Formula & Space group & System & Method & Remark & Result \\
\hline
wurtzite BeO & P63mc & Re on Be's site & DFT-HSE06 & - & ZPL position for hole capture by a center of charge 0 5.33 eV; Franck–Condon shift for hole capture at charge 0 1.23 eV; average phonon energy for hole capture in charge state 0 101 meV; lower bound to the Huang-Rhys S factor for hole capture at a centre in charge state 0 12.1; classical barrier for nonradiative hole capture in charge state 0 3.43 eV; peak emission energy E$_{em}$ for hole capture at charge 0 (if radiative) 4.10 eV \\
tetragonal ordered AlSb$_{0.5}$As$_{0.5}$ & P-4m2, tetragonal & substitutional Pb impurity at the Al site ($\mathrm{Pb_{Al}}$), alloy with ordered site occupancies & DFT-HSE06 & this method missed its lab check on levels & ZPL position for hole capture by a center of charge 0 1.05 eV; Franck–Condon shift for hole capture at charge 0 0.25 eV; average phonon energy for hole capture in charge state 0 25 meV; lower bound to the Huang-Rhys S factor for hole capture at a centre in charge state 0 10.1; classical barrier for nonradiative hole capture in charge state 0 0.64 eV; peak emission energy E$_{em}$ for hole capture at charge 0 (if radiative) 0.80 eV \\
rhombohedral YOF & R-3m & interstitial Pd & DD-RSH-CAM & a lower state may be missing; this method missed its lab check on levels & ZPL position for hole capture by a center of charge 0 4.77 eV; Franck–Condon shift for hole capture at charge 0 1.26 eV; average phonon energy for hole capture in charge state 0 59 meV; lower bound to the Huang-Rhys S factor for hole capture at a centre in charge state 0 21.1; classical barrier for nonradiative hole capture in charge state 0 2.45 eV; peak emission energy E$_{em}$ for hole capture at charge 0 (if radiative) 3.51 eV \\
orthorhombic lead zirconate & - & substitutional Mn impurity at the Zr site ($\mathrm{Mn_{Zr}}$) & r2SCAN with HSE06 band edges & this method missed its lab check on levels & zero-phonon transition energy for electron capture by the q = 0 defect 2.04 eV; reorganization energy for electron capture by the q = 0 defect 1.29 eV; mean energy of the phonons coupled to electron capture by a center of charge 0 68 meV; classical barrier for nonradiative electron capture in the 0 charge state 0.11 eV; free-to-bound emission linewidth at 300 K (electron capture in charge state 0) 0.75 eV \\
cubic ordered AlSb$_{0.125}$As$_{0.875}$ & F-43m, cubic & substitutional Cl impurity at the As site ($\mathrm{Cl_{As}}$), ordered alloy, 24g Wyckoff site, 4-fold Al coordination, average bond length 2.47 Å & r2SCAN with HSE06 band edges & - & zero-phonon transition energy for electron capture by the q = +1 defect 1.10 eV \\
cubic ordered ZnSe$_{0.25}$S$_{0.75}$ & P-43m, cubic & substitutional Re impurity at the Zn site ($\mathrm{Re_{Zn}}$), alloy with ordered site occupancies & r2SCAN with HSE06 band edges & - & zero-phonon transition energy for electron capture by the q = +2 defect 2.28 eV; reorganization energy for electron capture by the q = +2 defect 0.24 eV; mean energy of the phonons coupled to electron capture by a center of charge +2 26 meV; Huang–Rhys factor S (lower bound, electron capture, q = +2) 9.3; classical barrier for nonradiative electron capture in the +2 charge state 4.22 eV; free-to-bound emission linewidth at 300 K (electron capture in charge state +2) 0.28 eV \\
cubic ordered Mg$_{0.75}$Cd$_{0.25}$Te & P-43m, cubic & substitutional Zr impurity at the Mg site ($\mathrm{Zr_{Mg}}$), alloy with ordered site occupancies & DFT-HSE06 & - & zero-phonon transition energy for electron capture by the q = +2 defect 1.70 eV; reorganization energy for electron capture by the q = +2 defect 0.25 eV; mean energy of the phonons coupled to electron capture by a center of charge +2 22 meV; Huang–Rhys factor S (lower bound, electron capture, q = +2) 11.4; classical barrier for nonradiative electron capture in the +2 charge state 2.06 eV; emission peak energy for radiative electron capture in charge state +2 1.45 eV \\
alpha-GeSe & Pnma & P on Ge's site & r2SCAN+rVV10 with HSE06 band edges & this method missed its lab check on levels & ZPL position for hole capture by a center of charge -1 0.71 eV \\
Si2CN4 & Aea2 & In on C's site & DD-RSH-CAM & this method missed its lab check on levels & zero-phonon transition energy for electron capture by the q = 0 defect 4.72 eV; reorganization energy for electron capture by the q = 0 defect 1.19 eV; emission peak energy for radiative electron capture in charge state 0 3.52 eV; free-to-bound emission linewidth at 300 K (electron capture in charge state 0) 0.74 eV \\
cubic ordered In$_{0.25}$Al$_{0.75}$As & P-43m, cubic & Fe interstitial ($\mathrm{Fe_{i}}$), alloy with ordered site occupancies & DD-RSH-CAM & a lower state may be missing; this method missed its lab check on levels & ZPL position for hole capture by a center of charge +1 1.48 eV; Franck–Condon shift for hole capture at charge +1 0.35 eV; average phonon energy for hole capture in charge state +1 29 meV; lower bound to the Huang-Rhys S factor for hole capture at a centre in charge state +1 12.1; classical barrier for nonradiative hole capture in charge state +1 0.89 eV; peak emission energy E$_{em}$ for hole capture at charge +1 (if radiative) 1.12 eV \\
orthorhombic ordered Mg$_{0.5}$Zn$_{0.5}$O & Pmc2$_1$, orthorhombic & substitutional Ni impurity at the Mg site ($\mathrm{Ni_{Mg}}$), alloy with ordered site occupancies & DFT-HSE06 & this method missed its lab check on levels & zero-phonon transition energy for electron capture by the q = +1 defect 2.32 eV; reorganization energy for electron capture by the q = +1 defect 1.06 eV; mean energy of the phonons coupled to electron capture by a center of charge +1 77 meV; Huang–Rhys factor S (lower bound, electron capture, q = +1) 13.7; classical barrier for nonradiative electron capture in the +1 charge state 0.38 eV; emission peak energy for radiative electron capture in charge state +1 1.27 eV \\
polar orthorhombic hafnium oxide & Pca2$_1$, orthorhombic & Fe interstitial ($\mathrm{Fe_{i}}$) & DD-RSH-CAM & a lower state may be missing; this method missed its lab check on levels & zero-phonon transition energy for electron capture by the q = +3 defect 4.00 eV; reorganization energy for electron capture by the q = +3 defect 1.23 eV; mean energy of the phonons coupled to electron capture by a center of charge +3 70 meV; Huang–Rhys factor S (lower bound, electron capture, q = +3) 17.5; classical barrier for nonradiative electron capture in the +3 charge state 1.56 eV; emission peak energy for radiative electron capture in charge state +3 2.77 eV \\
MgZn3Se4 & P-43m & Sb on Zn's site, an ordered alloy & DD-RSH-CAM & - & ZPL position for hole capture by a center of charge 0 2.31 eV; Franck–Condon shift for hole capture at charge 0 0.78 eV; average phonon energy for hole capture in charge state 0 16 meV; lower bound to the Huang-Rhys S factor for hole capture at a centre in charge state 0 48.5; classical barrier for nonradiative hole capture in charge state 0 0.75 eV; peak emission energy E$_{em}$ for hole capture at charge 0 (if radiative) 1.53 eV \\
monoclinic B$_4$C (boron carbide) & Cm, monoclinic & Ar interstitial ($\mathrm{Ar_{i}}$) & r2SCAN with HSE06 band edges & the carriers may be the host's own; a lower state may be missing; the guest may have taken a host atom's site & zero-phonon transition energy for electron capture by the q = +2 defect 2.03 eV; reorganization energy for electron capture by the q = +2 defect 0.31 eV; mean energy of the phonons coupled to electron capture by a center of charge +2 65 meV; Huang–Rhys factor S (lower bound, electron capture, q = +2) 4.8; classical barrier for nonradiative electron capture in the +2 charge state 2.34 eV; free-to-bound emission linewidth at 300 K (electron capture in charge state +2) 0.36 eV \\
tetragonal lead titanate & P4mm, tetragonal & Mn interstitial ($\mathrm{Mn_{i}}$) & DD-RSH-CAM & a lower state may be missing; this method missed its lab check on levels & ZPL position for hole capture by a center of charge +2 2.60 eV; Franck–Condon shift for hole capture at charge +2 0.62 eV; average phonon energy for hole capture in charge state +2 49 meV; lower bound to the Huang-Rhys S factor for hole capture at a centre in charge state +2 12.6; classical barrier for nonradiative hole capture in charge state +2 1.58 eV; peak emission energy E$_{em}$ for hole capture at charge +2 (if radiative) 1.98 eV \\
ZrSiO4 & I41/amd & Cr on Zr's site & DD-RSH-CAM & a charge may not be stable; this method missed its lab check on levels & ZPL position for hole capture by a center of charge -2 5.07 eV; Franck–Condon shift for hole capture at charge -2 1.55 eV; average phonon energy for hole capture in charge state -2 63 meV; lower bound to the Huang-Rhys S factor for hole capture at a centre in charge state -2 24.7; classical barrier for nonradiative hole capture in charge state -2 2.01 eV; peak emission energy E$_{em}$ for hole capture at charge -2 (if radiative) 3.53 eV \\
2H-molybdenum diselenide & P6$_3$/mmc, hexagonal & substitutional Cd impurity at the Mo site ($\mathrm{Cd_{Mo}}$) & r2SCAN+rVV10 with HSE06 band edges & - & ZPL position for hole capture by a center of charge -2 1.05 eV; Franck–Condon shift for hole capture at charge -2 0.04 eV; PL FWHM (300 K, hole capture, initial charge -2) 0.11 eV \\
tetragonal ordered Ga$_{0.5}$Al$_{0.5}$Sb & P-4m2, tetragonal & substitutional Zr impurity at the Ga site ($\mathrm{Zr_{Ga}}$), alloy with ordered site occupancies & DD-RSH-CAM & this method missed its lab check on levels & ZPL position for hole capture by a center of charge 0 0.60 eV; Franck–Condon shift for hole capture at charge 0 0.08 eV; peak emission energy E$_{em}$ for hole capture at charge 0 (if radiative) 0.53 eV; PL FWHM (300 K, hole capture, initial charge 0) 0.15 eV \\
Bi3SbTe6 & R-3m & interstitial W, an ordered alloy & r2SCAN+rVV10 with HSE06 band edges & a lower state may be missing; a charge may not be stable; this method missed its lab check on levels & zero-phonon transition energy for electron capture by the q = +3 defect 0.36 eV; reorganization energy for electron capture by the q = +3 defect 0.37 eV; mean energy of the phonons coupled to electron capture by a center of charge +3 5 meV; Huang–Rhys factor S (lower bound, electron capture, q = +3) 81.0; classical barrier for nonradiative electron capture in the +3 charge state 0.00 eV \\
monoclinic Al$_7$BN$_8$ & Cm, monoclinic & substitutional Pd impurity at the B site ($\mathrm{Pd_{B}}$), alloy with ordered site occupancies & DD-RSH-CAM & - & ZPL position for hole capture by a center of charge -2 3.35 eV; Franck–Condon shift for hole capture at charge -2 0.72 eV; average phonon energy for hole capture in charge state -2 72 meV; lower bound to the Huang-Rhys S factor for hole capture at a centre in charge state -2 10.0; classical barrier for nonradiative hole capture in charge state -2 2.37 eV; peak emission energy E$_{em}$ for hole capture at charge -2 (if radiative) 2.62 eV \\
cubic ordered In$_{0.25}$Al$_{0.75}$P & P-43m, cubic & substitutional Pb impurity at the Al site ($\mathrm{Pb_{Al}}$), alloy with ordered site occupancies & DD-RSH-CAM & this method missed its lab check on levels & ZPL position for hole capture by a center of charge 0 1.83 eV; Franck–Condon shift for hole capture at charge 0 0.28 eV; average phonon energy for hole capture in charge state 0 37 meV; lower bound to the Huang-Rhys S factor for hole capture at a centre in charge state 0 7.7; classical barrier for nonradiative hole capture in charge state 0 2.10 eV; peak emission energy E$_{em}$ for hole capture at charge 0 (if radiative) 1.54 eV \\
cubic ordered Ga$_{0.875}$Al$_{0.125}$As & F-43m, cubic & substitutional Ir impurity at the Al site ($\mathrm{Ir_{Al}}$), alloy with ordered site occupancies & DD-RSH-CAM & a lower state may be missing & ZPL position for hole capture by a center of charge -1 1.00 eV \\
anosovite-type tantalum(V) nitride & - & Ag interstitial ($\mathrm{Ag_{i}}$) & r2SCAN with HSE06 band edges & a lower state may be missing & zero-phonon transition energy for electron capture by the q = +3 defect 1.94 eV; reorganization energy for electron capture by the q = +3 defect 0.42 eV; mean energy of the phonons coupled to electron capture by a center of charge +3 51 meV; Huang–Rhys factor S (lower bound, electron capture, q = +3) 8.2; classical barrier for nonradiative electron capture in the +3 charge state 1.40 eV; free-to-bound emission linewidth at 300 K (electron capture in charge state +3) 0.39 eV \\
ferroelectric strontium bismuth tantalate & - & substitutional Pt impurity at the Sr site ($\mathrm{Pt_{Sr}}$) & r2SCAN with HSE06 band edges & - & zero-phonon transition energy for electron capture by the q = +2 defect 2.10 eV; reorganization energy for electron capture by the q = +2 defect 1.87 eV; classical barrier for nonradiative electron capture in the +2 charge state 0.01 eV \\